A Li-on-Zn substitution in ordered Mg0.125Zn0.875Se (F-43m, no. 216) (ordered alloy, Wyckoff position 4b, coordinated by 4 Se at an average distance of 2.47 Å) was studied in HSE06, where its distance from the Li atom to its nearest neighbour, Se (charge +1) equals 2.38 Å, its displacement of the Li atom from the lattice site (charge +1) equals 0.48 Å, its distance from the Li atom to its nearest neighbour, Se (charge -1) equals 2.48 Å and its displacement of the Li atom from the lattice site (charge -1) equals 0.02 Å.